## α-cristobalite SiO2(101) with 4.9 single silanols per nm², reaction O-BEt2* + NH3 → O-BEt(NH2)* + C2H6 (co-reactant's ligand exchange; following O-H* + BEt3 → O-BEt2* + C2H6; the grafted B is bonded to one O of the surface), 1.63 nm² cell
transition-state theory on r²SCAN+rVV10 results
remark: this method missed its lab check on barriers
log10 of the rate constant of crossing the barrier in s⁻¹ (from the adsorbed state, 300 °C): 0.0
log10 of the rate constant of crossing the barrier in s⁻¹ (from the adsorbed state, 400 °C): 1.8